Simulation summary

Task: estimate the r2SCAN+rVV10 result for the band of the antisymmetric deformation of CH3 bonded to N (11 modes per cell) at the reacting site after the step Hf-O-H* + Zr(NMe2)4 → Hf-O-Zr(NMe2)3* + HNMe2 (earlier: HfCl4 binds at O-H and loses Cl as HCl, then H2O replaces the grafted group's Cl with OH, releasing HCl (three times)) on (101) surface of α-cristobalite SiO2 with 4.9 Q³ silanols/nm² (computational cell 1.6 nm² in area) (remark: such values missed their lab check in r2SCAN+rVV10; the product may have lower forms).
Answer: intensity-weighted band centre (harmonic) 1481 1/cm and vibrational wavenumber in the harmonic approximation with hydrogen exchanged for deuterium 1064 1/cm